Computed values

With PBEsol on r²SCAN geometries, we obtain for vacancy-mediated lanthanum diffusion in ScAl (#221) (occupying the Sc lattice site, associated with a missing Sc atom) (remark: not checked against measurements; the whole cell distorts, so it may depend on the cell's size; an upper bound; activation energies built on it missed their lab check) a 3D migration barrier of 1.86 eV and a maximum saddle-point energy of the dopant-moving jumps, with the lowest dopant–vacancy pair as zero of 1.40 eV.
Calculations on diffusion of the pair of substitutional C and a vacancy on Si sites along the Σ11 (113)[1-10] symmetric tilt grain boundary in fluorite CoSi2 with DFT (PBEsol) (remark: not checked against measurements; a lower path may exist) yield a migration activation energy E_a,m parallel to [1-10] of 1.84 eV, a migration activation energy E_a,m parallel to [33-2] of 2.23 eV, a minimum migration barrier over directions, relative to the bulk value of 0.47 eV and a migration barrier in the easiest direction minus the bulk's, plus the segregation energy of -1.69 eV.
Calculations on vacancy-mediated potassium diffusion in TaC (#225) (occupying the Ta lattice site, associated with a missing Ta atom) with RPBE on r²SCAN geometries (remark: not checked against measurements; activation energies built on it missed their lab check) yield a 3D migration barrier of 5.05 eV and a maximum saddle-point energy of the dopant-moving jumps, with the lowest dopant–vacancy pair as zero of 2.86 eV.
With r2SCAN meta-GGA, we obtain for Zn migration by the interstitial mechanism in BN (F-43m) (path: the lowest for long-range travel, charge 0) (remark: not checked against measurements) a migration barrier of 3.98 eV, an activation volume for migration (positive when the barrier increases with pressure) of -1.8 Å3, a lowest slope of migration energy vs. tensile biaxial strain in the (001) plane among hop orientations of 1 meV/%, a highest slope of migration energy vs. tensile biaxial strain in the (001) plane among hop orientations of 124 meV/%, a smallest signed change in migration barrier per unit tensile strain over all orientations, uniaxial stress along [110] of -138 meV/% and a max. dE_m/dε over orientations (uniaxial stress ∥ [110], tensile ε > 0) of 224 meV/%.
Calculations on vacancy-mediated gallium diffusion in MoSi2 (#139) (occupying the Si lattice site, associated with a missing Si atom) with r2SCAN meta-GGA (remark: not checked against measurements; activation energies built on it missed their lab check) yield a barrier to migration parallel to the (001) plane of 0.61 eV, an upper limit on the migration energy for diffusion in all three dimensions of 1.47 eV and a maximum saddle-point energy of the dopant-moving jumps, with the lowest dopant–vacancy pair as zero of 0.35 eV.
With RPBE, we obtain for diffusion of the pair of substitutional Zn and a vacancy on Al sites along the coincidence interface of Al3Sc(111) with O-terminated α-quartz SiO2(0001) (coincidence-site match of 3:4 surface cells, θ = 30°, SiO2 strain 1.7%, 1.7%) (remark: the same calculation in r2SCAN missed its lab check; an idealized interface; a lower structure may exist) a migration activation energy E_a,m parallel to [10-1] of 2.49 eV, a migration activation energy E_a,m parallel to [-12-1] of 2.49 eV, a minimum migration barrier over directions, relative to the bulk value of 1.56 eV and a migration barrier in the easiest direction minus the bulk's, plus the segregation energy of -0.51 eV.
With PBEsol on r²SCAN geometries, we obtain for zinc diffusing interstitially in Mo3Si (#223) (remark: not checked against measurements) a 3D migration barrier of 1.10 eV and a formation energy of the highest transition state for Zn migration, referenced to bulk Zn of 7.09 eV.
Calculations on diffusion of the pair of substitutional S and a vacancy on Si sites along the coincidence interface of C54 TiSi2(001) with bcc Ta(110) (matched at 6:15 surface cells, rotated by 10.7°, Ta strained by 1.6% and 0.2%, with a the shortest axis and c the longest) with r2SCAN meta-GGA (remark: this method missed its lab check; an idealized interface) yield a migration activation energy E_a,m parallel to [110] of 2.92 eV, an E_m in the plane, perpendicular to [110] of 2.92 eV, a minimum migration barrier over directions, relative to the bulk value of 2.03 eV and a migration barrier in the easiest direction minus the bulk's, plus the segregation energy of -0.19 eV.
With RPBE on r²SCAN geometries, we obtain for Sb migration by the vacancy mechanism in NiAl (Pm-3m) (starting from Sb on Ni's site and a vacancy of Ni, whose lowest pair has Sb moved to Al's site) (remark: not checked against measurements; an upper bound; activation energies built on it missed their lab check) a 3D migration barrier of 2.23 eV and a maximum saddle-point energy of the dopant-moving jumps, with the lowest dopant–vacancy pair as zero of 1.09 eV.
Calculations on Cu migration by the vacancy mechanism in PtAl2 (Fm-3m) (on Al's site, paired with a vacancy of Al) with RPBE on r²SCAN geometries (remark: not checked against measurements; activation energies built on it missed their lab check) yield a 3D migration barrier of 0.81 eV and a maximum saddle-point energy of the dopant-moving jumps, with the lowest dopant–vacancy pair as zero of 0.56 eV.
With r2SCAN meta-GGA, we obtain for diffusion of the substitutional Ru–V_Al complex along the [1-10]-axis Σ3 (112) symmetric tilt grain boundary of IrAl (CsCl type) (remark: not checked against measurements; the defect's lowest form includes an antisite, and might come apart; a path might leave an antisite behind; not relaxed in its magnetic state; may depend on the cell's width) a migration activation energy E_a,m parallel to [11-1] of 3.55 eV, a minimum migration barrier over directions, relative to the bulk value of -1.24 eV and a migration barrier in the easiest direction minus the bulk's, plus the segregation energy of -1.80 eV.
With r2SCAN meta-GGA, we obtain for vacancy-mediated copper diffusion in NbAl3 (#139) (occupying the Al lattice site, associated with a missing Al atom) (remark: not checked against measurements; activation energies built on it missed their lab check) a barrier to migration parallel to the (001) plane of 1.56 eV, an upper limit on the migration energy for diffusion in all three dimensions of 1.59 eV and a maximum saddle-point energy of the dopant-moving jumps, with the lowest dopant–vacancy pair as zero of 1.56 eV.